We ran PBEsol on orthorhombic Co$_7$LiMn$_4$Si$_4$ [#38] (pair in the middle configuration) and found that its density of states within about 0.4 eV of the Fermi level is 0.375 states/eV per atom, its spin polarisation near the Fermi level is 74.17 %, its net spin moment of the cell is 36 μB, its largest spin moment on one atom is 2.963 μB and its interaction energy of the pair (negative for attraction) is -0.047 eV.

When the orthorhombic AlRbS$_2$(110) surface [#40] (film 10.5 angstroms in thickness) is calculated with r²SCAN, the calculated smallest direct gap is 3.094 eV.

When chlorine at the oxygen position (Cl$_\text{O}$) (next to 5 Li and 1 Ru) in monoclinic Li$_3$O$_4$Ru [#13] (substitution level 1/16) is calculated with WC, the calculated gap between filled and empty levels is 0.196 eV.

When Y2Pt3CuGe4 [P-4m2] is calculated with r²SCAN, the lattice constant a is 4.206 Å and the lattice constant c is 10.24 Å.

When orthorhombic As$_2$CoCr [#31] is calculated with LDA, the density of states within about 0.4 eV of the Fermi level is 0.837 states/eV per atom, the spin polarisation near the Fermi level is -10.25 % and the largest spin moment on one atom is 2.186 μB.

We ran LDA on a neutral Zn vacancy (site 1 of 3) in ZrRh3Zn2 [P-3m1] (36-atom cell) and found that its density of states within about 0.4 eV of the Fermi level is 0.423 states/eV per atom.

We ran PET-OMat-S (machine-learned potential) on rhombohedral CoCu$_5$Sn$_6$ [#148] and found that its formation energy is 0.0 eV per atom.

We ran r2SCAN0 on Sb2Se2Te [R3m] and found that its calculated widest gap near the Fermi level is 1.389 eV and its calculated gap between filled and empty levels is 1.389 eV.

We ran HSE06 on cadmium at the silver position (Cd$_\text{Ag}$) (site 1 of 4) in monoclinic Ag$_5$Al$_7$ [#6] (substitution level 1/10) and found that its density of states within about 0.4 eV of the Fermi level is 0.258 states/eV per atom.

When Li substituting for Al in Ta3AlC2 [P63/mmc] (1 in 8) is calculated with HSE06 (remark: doubtful), the substitution energy is 1.6 eV.

When rhombohedral Si$_2$Ta$_3$V$_3$ [#155] is calculated with HSE12s, the volume is 15 Å³ per atom.

When In6GaAsP2Sb4 [Cm] is calculated with r²SCAN, the formation energy is -0.3 eV per atom.

When the tetragonal CoPt$_2$(100) surface [#139] (film 5.4 angstroms in thickness) is calculated with r2SCAN+rVV10, the net magnetic moment is 1.0 μB per atom.

We ran HSE06 on polonium at the tellurium position (Po$_\text{Te}$) in monoclinic AuCuSe$_3$Te [#11] (substitution level 1/8) (remark: doubtful: it includes the strain energy of another functional's geometry) and found that its substitution energy is 0.2 eV.

When the neutral arsenic vacancy (V$_\text{As}$) in hexagonal lithium arsenide [#194] (calculated in a cell of 24 atoms) is calculated with LC-ωPBE (remark: doubtful), the net spin moment of the cell is 0.500 μB and the largest spin moment on one atom is 0.007 μB.

When Na2AuSn3 [P63/mmc] is calculated with r2SCAN+rVV10, the calculated gap between filled and empty levels is 0.000 eV.

When trigonal Hf$_2$O$_9$Pb$_3$Sn [#156] is calculated with PBEsol0, the calculated widest gap near the Fermi level is 4.854 eV and the calculated gap between filled and empty levels is 4.854 eV.

When silicon at the arsenic position (Si$_\text{As}$) (site 1 of 2) in monoclinic As$_2$B$_5$N$_3$ [#8] (substitution level 1/6) is calculated with PET-OMat-S (machine-learned potential), the substitution energy is -0.9 eV.

When a neutral tungsten interstitial (W$_\text{i}$) in orthorhombic SSe$_3$W$_2$ [#44] (pure-element reservoirs, 24-atom supercell) is calculated with HSE06 (remark: doubtful: it includes the strain energy of another functional's geometry), the formation energy is 4.9 eV.

We ran LDA on the alpha-lithium iridate(010) surface [#12] (film 4.2 angstroms in thickness) and found that its density of states within about 0.2 eV of the Fermi level is 0.788 states/eV per atom.

When the monoclinic Ba$_2$O$_7$Ta$_2$(110) surface [#12] (film 6.2 angstroms in thickness) is calculated with HSE06, the electron affinity is 1.8 eV.

We ran HISS+SOC on the (11-20) surface of LiLa2TaO6 [R-3] (11.3 Å film) (remark: doubtful: the cells may differ in a second way, such as a distortion that only some of them made, so their differences needn't come from the stated change) and found that its calculated band gap is 5.9 eV.

When In substituting for Tl in Tl2PdHgCl6 [C2/m] (1 in 6) is calculated with PET-OMat-S (machine-learned potential), the substitution energy is 0.4 eV.

We ran OFR2 on Ga2AlP3 [F222] (remark: doubtful: it includes the strain energy of another functional's geometry) and found that its formation energy is 0.0 eV per atom.